- cubic Fe3Ge in Pm-3m, under uniaxial strain of -1% in the [001] direction: PBEsol+DMFT maximum long-time d-shell magnetic moment in the paramagnetic phase 1.577 Bohr magnetons, largest instantaneous d-shell magnetic moment 2.205 Bohr magnetons, ratio of the quasiparticle effective mass to the band mass 3.929